DFT results

Mg4Sn3GeP8 in P1, #1
functional: LDA
remark: doubtful
me*: 0.15 m_e

Be2Cd2STe3 in P-4m2, #115
functional: PBEsol
me*: 0.13 m_e

SnB2TiSe6 in R-3, #148
functional: PBEsol
remark: doubtful: the gap is so narrow that the bands may be inverted
me*: 0.29 m_e

Na2SrOsO6 in Fm-3m, #225
functional: r2SCAN+D3(BJ)
me*: 0.80 m_e